Calculated properties

Compound  Symmetry  experimental value  Method  Result
TbTiO₃Br  C2/m, #12  -  HSE06  mass per unit volume 5.84 g/cm^3; signed distance to the hull of all other phases (positive above) 2 meV per atom
ordered Rh₂W₀.₈₇₅Mo₀.₁₂₅O₆  Fmmm, #69  -  r²SCAN  mass per unit volume 8.13 g/cm^3; signed distance to the hull of all other phases (positive above) 0 meV per atom; cohesive energy (E_coh) 5.45 eV per atom
CdAlBO₄  Pnma, #62  -  r²SCAN+rVV10  mass per unit volume 5.15 g/cm^3; signed distance to the hull of all other phases (positive above) 10 meV per atom; cohesive energy (E_coh) 5.77 eV per atom
chalcopyrite AISe  I4̄2d, #122  density 5.81 g/cm³ (chalcopyrite, X-ray), cohesive energy 3.122 eV per atom (heat of atomization)  r²SCAN+rVV10  mass per unit volume 5.73 g/cm^3; cohesive energy (E_coh) 3.30 eV per atom
ScPd₅Sn  P4/mmm, #123  -  r²SCAN  mass per unit volume 9.65 g/cm^3; signed distance to the hull of all other phases (positive above) 11 meV per atom; cohesive energy (E_coh) 4.68 eV per atom; DOS(E_F) 0.21 per eV per atom
Ti₅Al₂Sn  I4/mmm, #139  -  r²SCAN  mass per unit volume 5.03 g/cm^3; signed distance to the hull of all other phases (positive above) 12 meV per atom; cohesive energy (E_coh) 4.61 eV per atom; DOS(E_F) 0.71 per eV per atom
ScZr4N5  I4/m  -  r²SCAN  mass per unit volume 6.69 g/cm^3; signed distance to the hull of all other phases (positive above) 5 meV per atom; cohesive energy (E_coh) 7.07 eV per atom; DOS(E_F) 0.29 per eV per atom
Ta₂Nb₂Ru  I4/mmm, #139  -  r²SCAN  mass per unit volume 12.69 g/cm^3; signed distance to the hull of all other phases (positive above) -1 meV per atom; cohesive energy (E_coh) 7.27 eV per atom; DOS(E_F) 0.56 per eV per atom
Mo₃Ni₃N  Fd3̄m, #227  -  r²SCAN+rVV10  mass per unit volume 9.74 g/cm^3; signed distance to the hull of all other phases (positive above) 35 meV per atom; cohesive energy (E_coh) 5.58 eV per atom; DOS(E_F) 0.82 per eV per atom
Be15FeO16  Cm  -  r²SCAN  mass per unit volume 3.24 g/cm^3; signed distance to the hull of all other phases (positive above) 61 meV per atom; cohesive energy (E_coh) 6.17 eV per atom
Ti₂HgN  P6₃/mmc, #194  -  r²SCAN  mass per unit volume 9.10 g/cm^3; signed distance to the hull of all other phases (positive above) -34 meV per atom; cohesive energy (E_coh) 4.79 eV per atom; DOS(E_F) 0.46 per eV per atom
Li₃Ga₂  R3̄m, #166  -  r²SCAN  mass per unit volume 3.58 g/cm^3; signed distance to the hull of all other phases (positive above) -5 meV per atom; cohesive energy (E_coh) 2.44 eV per atom; DOS(E_F) 0.18 per eV per atom
Cu3Ga3Te4Se2  C2  -  r²SCAN  mass per unit volume 5.81 g/cm^3; signed distance to the hull of all other phases (positive above) 17 meV per atom; cohesive energy (E_coh) 3.27 eV per atom
RbK₂BiSe₃  P2₁3, #198  -  r²SCAN+rVV10  mass per unit volume 4.26 g/cm^3; signed distance to the hull of all other phases (positive above) -13 meV per atom; cohesive energy (E_coh) 3.03 eV per atom
rocksalt titanium(IV) carbide  -  density 4.9 g/cm³ (fibre), cohesive energy 1370 kJ/mol (B1)  r²SCAN  mass per unit volume 4.91 g/cm^3; signed distance to the hull of all other phases (positive above) -47 meV per atom; cohesive energy (E_coh) 7.12 eV per atom; DOS(E_F) 0.12 per eV per atom
Ag₃NbTe₂Se₂  Cmm2, #35  -  r²SCAN+rVV10  mass per unit volume 5.71 g/cm^3; signed distance to the hull of all other phases (positive above) 75 meV per atom; cohesive energy (E_coh) 3.68 eV per atom
Li₃LaPt₂  C2/m, #12  -  r²SCAN  mass per unit volume 8.28 g/cm^3; signed distance to the hull of all other phases (positive above) 16 meV per atom; cohesive energy (E_coh) 4.04 eV per atom; DOS(E_F) 0.39 per eV per atom
Ag2P3  C2/m  Ag2P3 (phase not stated): density 4.63 g/cm³ (293 K)  r²SCAN  mass per unit volume 5.24 g/cm^3; signed distance to the hull of all other phases (positive above) 14 meV per atom; cohesive energy (E_coh) 3.21 eV per atom
Ca₃Pt₂In  Fd3̄m, #227  -  r²SCAN  mass per unit volume 7.26 g/cm^3; signed distance to the hull of all other phases (positive above) 165 meV per atom; cohesive energy (E_coh) 4.07 eV per atom; DOS(E_F) 0.43 per eV per atom
AgAlO₂ (silver aluminium oxide)  Pna2₁, #33  -  r²SCAN  mass per unit volume 5.44 g/cm^3; signed distance to the hull of all other phases (positive above) 83 meV per atom; cohesive energy (E_coh) 5.13 eV per atom
Na5BaI7  Cmcm  -  r²SCAN+rVV10  mass per unit volume 4.12 g/cm^3; signed distance to the hull of all other phases (positive above) 10 meV per atom; cohesive energy (E_coh) 3.00 eV per atom
HfGa₈C₇  R3̄m, #166  -  r²SCAN  mass per unit volume 6.93 g/cm^3; signed distance to the hull of all other phases (positive above) 393 meV per atom; cohesive energy (E_coh) 4.89 eV per atom
PbMg₇Sb₈F₄₀  P1, #1  -  r²SCAN  mass per unit volume 4.40 g/cm^3; signed distance to the hull of all other phases (positive above) 50 meV per atom; cohesive energy (E_coh) 4.20 eV per atom
alpha-quartz germanium(IV) oxide  P3₁21, #152  density 4.228 g/cm³ (α-quartz type, 298 K), cohesive energy 4.9094 eV per atom (hexagonal, 0 K)  r²SCAN+rVV10  mass per unit volume 4.39 g/cm^3; signed distance to the hull of all other phases (positive above) 102 meV per atom; cohesive energy (E_coh) 5.05 eV per atom
Sr₂PtZn  R3m, #160  -  r²SCAN+rVV10  mass per unit volume 5.57 g/cm^3; signed distance to the hull of all other phases (positive above) -18 meV per atom; cohesive energy (E_coh) 3.53 eV per atom; DOS(E_F) 0.52 per eV per atom
La2O2Te  I4/mmm  -  r²SCAN  mass per unit volume 6.47 g/cm^3; signed distance to the hull of all other phases (positive above) -220 meV per atom; cohesive energy (E_coh) 6.46 eV per atom
cubic Laves phase MgCu₂  -  density 5.7924 g/cm³ (single crystal, 200 K)  r²SCAN  mass per unit volume 5.97 g/cm^3; signed distance to the hull of all other phases (positive above) -56 meV per atom; cohesive energy (E_coh) 3.29 eV per atom; DOS(E_F) 0.39 per eV per atom
Fe₈Co₂Si  C2/m, #12  -  r²SCAN  mass per unit volume 7.80 g/cm^3; signed distance to the hull of all other phases (positive above) 53 meV per atom; cohesive energy (E_coh) 4.80 eV per atom; DOS(E_F) 0.46 per eV per atom
Ag2CdSnTe4  I-4  -  r²SCAN+rVV10  mass per unit volume 5.96 g/cm^3; signed distance to the hull of all other phases (positive above) 21 meV per atom; cohesive energy (E_coh) 2.87 eV per atom
ordered Sr₀.₅Ca₀.₅Au  Pmma, #51  -  r²SCAN  mass per unit volume 7.90 g/cm^3; signed distance to the hull of all other phases (positive above) 16 meV per atom; cohesive energy (E_coh) 3.50 eV per atom; DOS(E_F) 0.62 per eV per atom
Sc₃AlSi₂  Immm, #71  -  r²SCAN+rVV10  mass per unit volume 3.24 g/cm^3; signed distance to the hull of all other phases (positive above) 41 meV per atom; cohesive energy (E_coh) 5.07 eV per atom; DOS(E_F) 0.55 per eV per atom
Au₂CdSn  Pm, #6  -  r²SCAN  mass per unit volume 12.35 g/cm^3; cohesive energy (E_coh) 2.94 eV per atom; DOS(E_F) 0.32 per eV per atom